{"compound": "interstitial C near the interface of nitrided SiO2 on 4H-SiC(11-20)", "system": "2.3 Å into the 4H-SiC from interface 2, bonded to 1 C + 1 N + 1 Si at charge +2, bonded to 4 Si at charge -1", "method": "HISS", "remark": "one site in one model; the defect moves or rebonds away from this site; its depth differs with its charge; the same calculation in HSE06 missed its lab check", "transition level above valence band of 4H-SiC (0/-1) [eV]": 3.44}